HSE06 on r²SCAN geometries predicts that rutile GeO2 (P42/mnm) containing 1.5×10²¹ cm⁻³ substitutional Ce on Ge sites (4.17% site fraction) (neutral dopant superlattice, lattice fixed at the undoped r2SCAN value, D2h site, without SOC) (remark: not checked against measurements; another form is close in energy, and other methods may prefer it) has a mean energy of the Ce f level in the conduction band (above the valence band edge) of 4.72 eV, a bottom of the Ce f level in the conduction band (above the valence band edge) of 4.45 eV, a top of the Ce f level in the conduction band (above the valence band edge) of 5.04 eV, a filling of the Ce f level in the conduction band of 0.0 % and a share on Ce of the Ce f level in the conduction band of 94 %.

DFT (r2SCAN) predicts that cubic SrTiO3 (Pm-3m) with Ce/(Ce+Ti) = 3.7% (6.2×10²⁰ cm⁻³) (periodic dopants in the neutral charge state, lattice vectors of the r2SCAN-relaxed undoped host, spin-orbit effects omitted) (remark: not checked against measurements; forms that distort the whole host were lower) has a mean energy of the Ce f level in the conduction band (above the valence band edge) of 3.37 eV, a bottom of the Ce f level in the conduction band (above the valence band edge) of 2.91 eV, a top of the Ce f level in the conduction band (above the valence band edge) of 3.95 eV, a filling of the Ce f level in the conduction band of 0.0 % and a share on Ce of the Ce f level in the conduction band of 57 %.

LAK on r²SCAN geometries predicts that anatase TiO2 (I41/amd) with Ce at 3.12% of the Ti positions and a dopant density of 9.1 × 10²⁰ /cm³ (periodic dopants in the neutral charge state, lattice vectors of the r2SCAN-relaxed undoped host, spin-orbit effects omitted) (remark: not checked against measurements) has a mean energy of the Ce f level in the conduction band (above the valence band edge) of 3.25 eV, a bottom of the Ce f level in the conduction band (above the valence band edge) of 2.92 eV, a top of the Ce f level in the conduction band (above the valence band edge) of 3.52 eV, a filling of the Ce f level in the conduction band of 0.0 % and a share on Ce of the Ce f level in the conduction band of 75 %.